First-principles data

* orthorhombic LiScVO4 (space group Imma, orthorhombic): r²SCAN+U hole eff. mass (a direction) 1.6 m_e
* K3NaTl2Cl6 (space group C2/m): r²SCAN+rVV10 m_h at 8° to [100] 3.2 m_e, b-axis hole mass m_h,b 5.5 m_e, m_h at 8° to the (001) plane normal 12 m_e